Calculated properties

We ran r2SCAN meta-GGA on Bi5Ti2O12 (space group No. 12) and found that its formation energy is -1.9 eV/atom. When chalcopyrite CdSiAs2 (space group I-42d) is calculated with r2SCAN+D4, the formation energy is -0.2 eV/atom. As measured, CdSiAs2 (I-42d) has a formation enthalpy of -74.5 kJ/mol. When SrBeS2 (space group No. 122) is calculated with HSE06 hybrid DFT, the formation energy is -1.6 eV/atom. We ran r2SCAN meta-GGA on PrOs2P2 (space group No. 154) and found that its formation energy is -0.9 eV/atom. When Cd6SnO8 (space group No. 225) is calculated with r2SCAN meta-GGA, the formation energy is -1.4 eV/atom. We ran r2SCAN meta-GGA on Zr5Ge4 (space group No. 193) and found that its formation energy is -0.9 eV/atom. We ran r2SCAN meta-GGA on Hf2TiN2 (space group Immm) and found that its formation energy is -1.5 eV/atom. We ran r2SCAN meta-GGA on skutterudite LaRu4Sb12 and found that its formation energy is -0.4 eV/atom.